Simulation summary

harmonic transition-state theory on optB88-vdW//rev-vdW-DF2 predicts that the surface reaction CH3CH(CH3)OH_ads → CH3CH(CH3)O_ads + H_ads on Ru(0001) with 11.8 × 10¹⁴ cm⁻² of preadsorbed F (supercell area of 1.02 nm²) (remark: the same calculation in rev-vdW-DF2 missed its lab check on clean surfaces' barriers; may be too fast, as any rise to the separated fragments isn't counted) has a base-10 logarithm of the forward reaction rate constant in s⁻¹ at 200 °C of -7.9, a base-10 logarithm of the forward reaction rate constant in s⁻¹ at 300 °C of -4.2, a base-10 logarithm of the forward reaction rate constant in s⁻¹ at 400 °C of -1.5 and a log₁₀ of the reaction probability per gas-surface collision at 300 °C, without blocking by the layer of -7.8.